PBEsol gives K3BrI2 (P4/mmm) a calculated minimum direct band gap of 3.466 eV.
MACE-MPA-0 (machine-learned potential) gives Mg2HgIn2Pb (Pm, #6) (-2% (010) biaxial strain) an E_strain of 1.895 meV/atom and an average in-plane stress (σxx + σyy)/2 (tensile > 0) of -0.597 GPa.